Simulation summary

When Si on Ga's site with added H near the interface of Al2O3 on GaN(0001) (3.5 Å from the Al2O3/Ga-face GaN(0001) interface (interface 1), on the GaN side) is calculated with hybrid DFT (HSE06) (remark: one site in one model; the passivant doesn't stay bonded at the defect; its depth differs with its charge; not checked against measurements), the binding energy of H referenced to interstitial H (5.1 Å into GaN), Fermi energy at the VBM of GaN, positive = bound is 0.19 eV and the binding energy of H (positive for bound) referenced to the H interstitial 5.1 Å deep in GaN, EF at midgap of GaN is 0.19 eV.